Simulation summary

Na₂LaBiS₄ (I4̄m2, No. 119) by r2SCAN+rVV10 -> density 4.53 g/cc, E_hull (compound itself excluded from the hull) 11 meV/atom, cohesive energy 4.16 eV per atom
SrCa₅Sn₃ (Cccm, No. 66) by PBE -> density 3.19 g/cc, E_hull (compound itself excluded from the hull) 53 meV/atom, cohesive energy 2.91 eV per atom
Ba2GdBiO6 (R-3) by r2SCAN -> density 7.57 g/cc, E_hull (compound itself excluded from the hull) -87 meV/atom, cohesive energy 5.37 eV per atom
MoN (P-6m2) by r2SCAN -> density 9.14 g/cc, cohesive energy 5.70 eV per atom, electronic density of states at the Fermi level N(EF) 0.45 per eV per atom [experimental value: MoN (hexagonal): density = 9.2 g/cm³ (298 K)]